First-principles data

La2IrGa10 [I4/mmm], (101) surface, ending in Ga over Ga, Ga, Ga and La
functional: r²SCAN
change in distance of the outermost Ga atoms from the slab midplane on relaxation: -0.14 Å